| crystal | symmetry | functional | remark | mixing enthalpy with respect to I4mm TaRuAu and I4mm MoRuAu [meV/atom] |
|---|---|---|---|---|
| Ta-Mo-Ru-Au compound Ta<sub>3</sub>MoRu<sub>4</sub>Au<sub>4</sub> | Imm2, no. 44 | vdW-DF-C09 | doubtful: it includes the strain energy of another functional's geometry | 10.86 |
| Au2Ru2MoTa | Amm2 | GGA-PBEsol | doubtful: the cell and its end members may not have kept one structure | 13.59 |
| Ta-Mo-Ru-Au compound TaMo<sub>3</sub>Ru<sub>4</sub>Au<sub>4</sub> | Imm2, no. 44 | HSE | doubtful: the cell and its end members may not have kept one structure | 3.523 |